First-principles data

a-SiO2/largely crystalline HfO2 with a dipole layer of mixed oxide, 50% B plus 50% Sc was studied in r2SCAN with HSE06's opening (remark: a learned potential made the glass), where its computed bandgap (slab calculation) equals 4.979 eV.

ScB2 on a ZnO(000-1) substrate was studied in r2SCAN, where its interfacial energy equals -3.89 J m-2.

Ge/GaAs0.8125P0.1875 on Ge(110) was studied in HSE06 + spin-orbit coupling, where its VBO (first layer relative to the second layer) equals 0.647 eV, its computed band gap of the first layer equals 0.716 eV and its computed band gap of the second layer equals 1.440 eV.

Pm-3m BaSnO3(110) contacted by P6_3/mmc RhTe(10-10) was studied in r2SCAN+rVV10 with HSE06 band edges (remark: this method failed a lab check: a barrier's change between two metals on one substrate), where its Ec − EF at the interface equals -0.28 eV and its EF − Ev at the interface equals 2.86 eV.

Within r2SCAN, zinc substituted for aluminum or gallium at the interface between AlAs and the GaAs(001) substrate (at a coverage of 1.56 × 10¹⁴ atoms cm⁻²) is found to have a segregation energy E_seg from the GaAs interior of 0.05 eV, a segregation energy E_seg from the AlAs interior of -0.23 eV and a partitioning energy (bulk AlAs minus bulk GaAs) of 0.28 eV.

Within HSE06, substitutional Se on Ge or Si sites at the Si0.75Ge0.25/Si(001) interface (at a coverage of 1.69 × 10¹⁴ atoms cm⁻²) (remark: the alloy is an ordered stand-in) is found to have an energy of segregation from the silicon interior to the interface of -0.05 eV, a segregation energy E_seg from the Si0.75Ge0.25 interior of 0.01 eV and a solute partitioning energy from silicon into Si0.75Ge0.25 of -0.06 eV.

Within r2SCAN+rVV10, the Al(111)–LaAlO3(11−20) (rhombohedral perovskite structure) interface is found to have an interfacial separation of 2.08 Å.

Cl as an interstitial at the interface of C54-TiSi2(010) on Si(001) (1.35×10¹⁴ per cm²) was studied in HSE06 (remark: another sort of site lies lower; this method puts another site lower; a lone dopant may differ; an idealized interface; the same calculation in r2SCAN failed its lab check), where its n-type Schottky barrier ΦBn equals 0.31 eV and its valence-band Schottky barrier equals 0.84 eV.

Pnma GaO2H(100) on F-43m TiPtSn(110) was studied in r2SCAN+rVV10, where its ideal work of separation (W_sep) equals 1.62 J m-2, its minimum atom–atom distance between film and substrate equals 1.82 Å and its interfacial dipole equals -0.47 eV.

I222 Ag2BaSnSe4(010) on I-42m Ag2BaGeS4(100) was studied in r2SCAN+rVV10, where its ideal work of separation (W_sep) equals 0.82 J m-2, its minimum atom–atom distance between film and substrate equals 2.84 Å and its interfacial dipole equals 0.25 eV.

Within HSE06, Ge substituting for Si at the ScSi(010)/Si(001) interface (at a coverage of 1.69 × 10¹⁴ atoms cm⁻²) (remark: the Fermi level reaches a band edge; an idealized interface; the same calculation in r2SCAN failed its lab check) is found to have a change in the conduction-band Schottky barrier with dopant segregation (doped − undoped) of 0.00 eV.

Within r2SCAN+rVV10, the Fd-3m LaRu2(100)/P-3m1 Sm2O2S(01-11) interface (remark: this method failed a lab check: work of separation) is found to have an ideal work of separation (W_sep) of 1.54 J m-2.

Within HSE06, manganese substituted for aluminum or indium at the interface between In0.5Al0.5As and the InP(001) substrate (at a coverage of 1.43 × 10¹⁴ atoms cm⁻²) is found to have a segregation energy E_seg from the InP interior of -0.03 eV, a segregation energy E_seg from the In0.5Al0.5As interior of 0.04 eV and a partitioning energy (bulk In0.5Al0.5As minus bulk InP) of -0.07 eV.

a crystalline Ta3WC4 gate electrode on a-HfO2, with 4.5 interfacial O atoms per nm² was studied in r2SCAN (remark: a learned potential made the glass; this method failed its lab check), where its effective gate work function φm,eff equals 5.487 eV.

Pna2_1 BiInO3(110) contacted by Fm-3m VN(100) was studied in r2SCAN+rVV10 with HSE06 band edges (remark: this method failed a lab check: a barrier's change between two metals on one substrate), where its EF − Ev at the interface equals 2.56 eV.

the P-4m2 AlInAs2(112) [zincblende (110)]/I-42d CdSnP2(110) heterojunction, fit 2 was studied in r2SCAN+rVV10 (remark: not checked against measurements), where its VBO (film relative to the substrate) equals 0.14 eV and its CBO (film relative to the substrate) equals 0.44 eV.